{"compound": "BaCaAsF", "system": "(101) film, about 8 Å thick (on the ordered crystal's own axes)", "method": "HSE06 hybrid DFT", "E_vac − E_VBM [eV]": 3.76}
{"compound": "SrNiH6(11-20) surface", "space_group": "R-3m, #166", "system": "4.7 Å film", "method": "r²SCAN+rVV10", "E_vac − E_VBM [eV]": 5.98}
{"compound": "Rb2ZrBr6", "system": "(111) film, about 12 Å thick (on the ordered crystal's own axes), with K for the outermost Rb", "method": "HISS", "E_vac − E_VBM [eV]": 7.68}
{"compound": "strontium trisulfide (SrS3)", "space_group": "Aea2, #41", "system": "(010) face, 4.0 Å film", "method": "v2-sregTM", "E_vac − E_VBM [eV]": 4.75}
{"compound": "Cs2NaVO4(010) surface", "space_group": "P21/m, #11", "system": "15.3 Å film", "method": "r²SCAN+D3(BJ)", "E_vac − E_VBM [eV]": 5.36}
{"compound": "CdO", "space_group": "P63/mmc", "system": "(10-11) surface, 8.2 Å film", "method": "DFT-LDA", "E_vac − E_VBM [eV]": 6.19}
{"compound": "InSn2Sb(110) surface", "space_group": "I-42d, #122", "system": "4.6 Å film", "method": "DFT-LDA", "E_vac − E_VBM [eV]": 4.45}
{"compound": "TlPS3(110) surface", "space_group": "Immm, #71", "system": "15.4 Å film", "method": "HISS", "remark": "doubtful: the k-points may have missed a band edge, or a crossing of bands", "E_vac − E_VBM [eV]": 6.71}
{"compound": "BeGeN2(110) surface", "space_group": "I-42d, #122", "system": "4.4 Å film", "method": "HSE06 hybrid DFT", "E_vac − E_VBM [eV]": 6.37}
{"compound": "ordered In0.5Al0.5As0.5Sb0.5(11-20) surface", "space_group": "P3m1, #156", "system": "10.8 Å film", "method": "WC", "E_vac − E_VBM [eV]": 4.74}
{"compound": "BaMgS2(001) surface", "space_group": "Pnma, #62", "system": "13.8 Å film", "method": "DFT (PBEsol)", "E_vac − E_VBM [eV]": 5.68}
{"compound": "stannite Cu2HgGeTe4", "space_group": "I-42m", "system": "(100) surface, 6.1 Å film", "method": "DFT (PBEsol)", "E_vac − E_VBM [eV]": 4.85}
{"compound": "CsAlTe2(100) surface", "space_group": "I4/mcm, #140", "system": "4.5 Å film", "method": "LAK", "E_vac − E_VBM [eV]": 5.11}
{"compound": "In5NP2As2(010) surface", "space_group": "Cm, #8", "system": "8.2 Å film", "method": "HSE06 hybrid DFT", "E_vac − E_VBM [eV]": 5.52}
{"compound": "Ag4TeO5(001) surface", "space_group": "I4/m, #87", "system": "5.9 Å film", "method": "r²SCAN+SOC", "E_vac − E_VBM [eV]": 5.10}
{"compound": "Na2PtS2(010) surface", "space_group": "Immm, #71", "system": "6.6 Å film", "method": "rev-vdW-DF2", "E_vac − E_VBM [eV]": 4.74}